{"compound": "SiH4 on clean 4H-SiC(11-20)", "system": "coverage 0.93 per nm², reacted: split into SiH3 (on C) and H (on Si), 1 Si-H bond opened", "method": "HSE06-D3//r²SCAN+rVV10", "remark": "the same calculation in r2SCAN+rVV10 missed its lab check; other products may be lower", "reactive adsorption energy from the gas (negative if exothermic) [eV]": -3.19}
{"compound": "gaseous NbO(OMe)2⁻", "system": "singlet, anion of: dimethoxooxoniobium", "method": "ωB97X-D3(BJ)", "zero-point vibrational energy [eV]": 2.305}
{"compound": "gaseous triethylarsine (AsEt3)", "system": "C atom (bonded to 3 H and C; one of 3 alike), isolated molecule", "method": "r²SCAN on r²SCAN+rVV10 geometries", "ground-state Bader charge of C [e]": 0.03, "q_Bader(C) with the core hole (hole charge included) [e]": -1.11}
{"compound": "bare W(110) slab", "system": "Mo(CO)6 adsorbed on a full inhibitor layer of acetic acid (bound by AcOH → C2H3O2* + ½ H2; 7.4 per nm²), 1.48 nm² surface unit cell", "method": "rev-vdW-DF2//r²SCAN+rVV10", "remark": "not checked against measurements", "molecular adsorption energy (negative if bound) [eV]": -0.31}